Calculated properties

formula, case, theory, quadrupole coupling eQVzz/h of ²⁷Al [MHz], net spin on the atom (in its Voronoi cell) [electrons]
sapphire (Al2O3), "gallium replacing aluminum, charge +1, spin 1/2, about C1 symmetry, nucleus: Al with 6 O at 1.82 to 2.00 Å, 1.85 Å from the atom with the most spin", r2SCAN on HSE06 geometries, -2.95, -0.007